{"compound": "PbMnF6", "space_group": "No. 225", "method": "derived from the RPA on formation and cohesion (on r2SCAN's orbitals)", "E_form(RPA) normalised by the number of F atoms [eV]": -3.21}
{"compound": "GeV3O9", "space_group": "No. 9", "method": "the RPA on the spins' coupling (on r2SCAN+U's orbitals)", "remark": "too small to rank the orders", "RPA energy difference ΔE = E(AFM) − E(FM) [meV per magnetic atom]": 0.0}